Within r²SCAN+U, triclinic Cu1 Fe2 Li7 O10 (P-1) is found to have a formation energy of -1.72 eV/atom.
TlAlSi2Te6 (P1) (temperature: 800) was studied in PET-MAD, where its mean linear thermal expansion from 300 K to 800 K in dynamics under a universal potential equals 16.9 10⁻⁶/K and its largest less least expansion among the cell's axes, from 300 K to 800 K, in dynamics under a universal potential equals 2.5 10⁻⁶/K.
Within DFT-r2SCAN, orthorhombic N4 Re2 Sr1 (Cmm2) is found to have a volume of 12.7 Å³/atom.
Within DFT-PBE, monoclinic F8 Sb1 Y1 (C2/c) is found to have a density of 3.27 g/cm³, an energy above competing phases of -13 meV/atom and a cohesive energy of 4.58 eV/atom.
tetragonal C4 Hg1 Mn1 N4 Se4 (I-4) was studied in DFT-r2SCAN, where its density equals 3.54 g/cm³, its energy above competing phases equals 329 meV/atom and its cohesive energy equals 4.39 eV/atom.
orthorhombic Pb1 Pd2 (Pnma) was studied in DFT-r2SCAN, where its density equals 12.71 g/cm³, its energy above competing phases equals 38 meV/atom, its cohesive energy equals 3.94 eV/atom and its states at Fermi level equals 0.27 per eV per atom.
Within r²SCAN+rVV10, orthorhombic Cl1 Cr2 S2 (Pnma) is found to have a net magnetic moment of 1.40 μB/atom.
orthorhombic Ba3 In2 Sn2 (Immm) was studied in DFT-r2SCAN, where its computed band gap equals 0.00 eV.
orthorhombic Be1 Li2 O2 (Iba2) (compare: structure) was studied in DFT-PBEsol, where its volume in PBEsol equals 7.68 Å³ per atom and its formation energy in PBEsol equals -2.225 eV per atom.
Within DFT-HSE06, Lu3O4Cl (P4/mmm) is found to have a computed least direct gap of 3.11 eV and a density of 8.02 g/cm³.
Rb2PtAs2 (Pnma) was studied in DFT-HSE06, where its computed least direct gap equals 2.04 eV.
hexagonal Ca1 Cu1 P1 (P63/mmc) was studied in HSEsol, where its formation energy equals -0.98 eV/atom.